formula; space group; theory; result
Pt2BaSb2; No. 129; DFT (r2SCAN); "average Bader charge of Ba 1.31 e; average Bader charge of Pt -0.97 e; average Bader charge of Sb 0.32 e"
Ag5LaCa4; No. 123; DFT (r2SCAN); "average Bader charge of Ca 1.34 e; average Bader charge of La 1.27 e; average Bader charge of Ag -1.32 e"
Ga3Zn4Sr2Ge; No. 115; DFT (r2SCAN); "average Bader charge of Sr 1.37 e; average Bader charge of Zn -0.21 e; average Bader charge of Ga -0.44 e; average Bader charge of Ge -0.60 e"
C7H5MgNO5; No. 14; r2SCAN+rVV10; "average Bader charge of N -1.36 e; average Bader charge of H 0.31 e; average Bader charge of Mg 1.78 e; average Bader charge of C 0.66 e; average Bader charge of O -1.32 e"
Co5Ga4Ge; P4/mmm; DFT (r2SCAN); "average Bader charge of Co -0.28 e; average Bader charge of Ga 0.33 e; average Bader charge of Ge 0.09 e"
SrAl2O4; Pnma; DFT (r2SCAN); "average Bader charge of Sr 1.55 e; average Bader charge of Al 2.57 e; average Bader charge of O -1.67 e"
C10H16BrN2O2S4Sb; No. 2; r2SCAN+rVV10; "average Bader charge of N -1.27 e; average Bader charge of H 0.06 e; average Bader charge of Sb 1.33 e; average Bader charge of C 0.38 e; average Bader charge of O -1.12 e; average Bader charge of S -0.15 e"
C11H18EuI2N4O3; No. 2; r2SCAN+rVV10; "average Bader charge of N -1.33 e; average Bader charge of H 0.15 e; average Bader charge of Eu 1.82 e; average Bader charge of C 0.52 e; average Bader charge of O -1.19 e; average Bader charge of I -0.70 e"